Calculated properties

compound & system & functional & net restoring force F acting on the recoiling SiH2F at 148.3 fs [eV/Å] \\
\hline
HF-treated Si(110) (starting termination of one H per top Si, uptake of 3.2 HF per nm²) & recoil ejection of SiH2F from the surface, 5.3 eV center-of-mass recoil of SiH2F along the outward normal, with its Si atom 0.95 Å below the highest atom and 1 Si-Si bond to the substrate, cell area 1.25 nm², T = 0 K, one trajectory & r²SCAN molecular dynamics & 0.08 \\